{"formula": "post-reaction complex of the ligand exchange Al(CH3)2Cl + Si2H6 → AlH(CH3)2 + SiH3SiH2Cl in the gas phase", "case": "multiplicity = 1", "xc": "ωB97X-D3(BJ)", "Al-Cl internuclear distance for the bond broken in going from reactants to products [Å]": 2.51, "Mayer bond order of the reaction's scissile Al–Cl bond": 0.34, "Si-H internuclear distance for the bond broken in going from reactants to products [Å]": 2.63, "Mayer bond order of the reaction's scissile Si–H bond": 0.05, "r_Al–H (bond formed during the reaction) [Å]": 1.61, "Al-H MBO (bond formed on reaction)": 0.82}
{"formula": "amorphous In-Ga-Zn oxide (In:Ga:Zn = 4:2:3)", "case": "In atom (bonded to 6 O at 2.09 to 2.26 Å), defect-free, quenched sample 1", "xc": "LAK on r2SCAN geometries", "remark": "such values missed their lab check, which had only other elements; a learned potential made the glass", "QCC C_Q for In-115 [MHz]": -65}
{"formula": "pristine Cu(100)", "case": "ordered monolayer of the alkyne C6H10 (R-C≡CH → RCC* + ½ H2, R = butyl), packing density 4.51 molecules/nm², 2 per supercell", "xc": "rev-vdW-DF2", "remark": "this kind of calculation missed its lab check; such tilts were far too large", "average tilt of the tails away from the perpendicular to the surface [degrees]": 37.5}
{"formula": "anatase titanium dioxide", "sg": "I41/amd", "case": "titanium-site vacancy (VTi), ground-state structure at each charge state q", "xc": "HSE06", "remark": "a doubtful state; the supercell may bias an open shell's anisotropy; not checked against measurements", "hydrostatic strain-induced shift in formation energy for charge state q = 0 at ΔV/V = -1.5% [meV]": 130, "formation energy at -2% (001) biaxial strain relative to the unstrained crystal, q = 0 [meV]": -51, "change in defect formation energy at -1% strain under uniaxial stress along [100] for charge state 0, most favorable orientation [meV]": -1, "change in defect formation energy at +1% strain under uniaxial stress along [100] for charge state 0, most favorable orientation [meV]": -62}